Computed values

## Hf12Ti35Be (space group Amm2, #38)
DFT-r2SCAN results
volume: 18.4 Å³/atom

## Pd2Sc2Se3 (space group R-3m), (01-15) surface
DFT-r2SCAN results
surface energy: 0.30 J/m2

## KAg3Au2 (space group P6/mmm)
DFT-r2SCAN results
volume: 21.7 Å³/atom

## Mo2Pd (space group P-1)
DFT-r2SCAN results
net magnetic moment: 0.00 μB/atom

## Ba7Nb28O43 (space group P2/m)
DFT-r2SCAN results
theoretical band gap: 0.00 eV

## Cr3TiS6 (space group P-31c)
DFT-r2SCAN results
largest atomic moment: 2.75 μB
magnetisation: 0.00 T
lead of parallel spins over the best other order: -7 meV per magnetic atom

## OsW11O36 (space group P4mm, #99)
DFT-HSE06 results
formation energy: -1.99 eV/atom

## La6Cu5Sb8 (space group P222_1, #17), (201) slab
DFT-r2SCAN results
surface energy: 0.91 J/m2

## ZrTi2O6 (space group P1)
DFT-HSE06 results
formation energy: -3.29 eV/atom

## CsLaTe2 (space group Pmmn, #59)
r2SCAN+rVV10 results
bulk modulus: 27 GPa

## Ta4WNi15 (space group I4/m, #87)
DFT-r2SCAN results
bulk modulus: 250 GPa

## ZrMnAl (space group Cmcm, #63)
DFT-r2SCAN results
root-mean-square Fermi velocity: 2.46 10⁵ m/s
plasma frequency along a: 2.67 eV
plasma frequency along b: 2.73 eV
plasma frequency along c: 2.52 eV

## Y4AlTe3 (space group P2/c, #13)
DFT-PBEsol results
shear modulus: 32 GPa
Young's modulus: 82 GPa

## Cs2RbPd3In5 (space group P-3m1, #164)
r2SCAN+rVV10 results
formation energy: -0.36 eV/atom

## Ca3MgO4 (space group I-43m, #217)
DFT-r2SCAN results
shear modulus: 86 GPa
Young's modulus: 209 GPa

## HgTeO3 (space group P-1)
DFT-HSE06 results
theoretical band gap: 3.56 eV